Computed values

Task: estimate the transition-state theory on rev-vdW-DF2//r2SCAN+rVV10 result for bis(ethylcyclopentadienyl)ruthenium adsorbed on a full inhibitor layer of dichlorodimethylsilane (bound by SiMe2Cl2 + H* → SiC2H6Cl* + HCl; 2.8 per nm²), less one molecule per cell, on amorphous SiO2 with 4.1 OH per nm² (1.45 nm² cell) (remark: not checked against measurements; one patch of a glass that a learned potential made; the slab has a lower form; with estimated vibrations).
Answer: Arrhenius E$_{a}$ for molecular desorption at 250 °C 0.64 eV, log10(k$_{des}$/s⁻¹) for molecular desorption at 150 °C 10.6, log10(k$_{des}$/s⁻¹) for molecular desorption at 250 °C 12.1 and log10(k$_{des}$/s⁻¹) for molecular desorption at 350 °C 13.1